Calculated properties

Q: What does HSE06 ΔSCF on r²SCAN geometries give for a Zn atom (with a share of the trapped electrons; neighbours O at 1.97, 2.04 and 2.05 Å; nearest metal Ga at 2.50 Å; 4.31 Å from the defect) at interstitial H (charge -1; as a hydroxyl; nearest metals Ga at 2.2 Å, Zn at 2.3 Å, Ga at 2.7 Å, Ga at 2.7 Å and In at 3.0 Å) in amorphous InGaZnO4 (a-InGaZnO4) (remark: not checked against measurements; a learned potential made the glass; metals trap two of the electrons, and in HSE06 such forms are almost never as stable as charge +1; without the cell's charged background, about 0.2 eV higher per unit of positive charge)?
A: The core-level Zn 2p binding-energy shift (relative to its element's mean in the defect-free film) is 0.07 eV.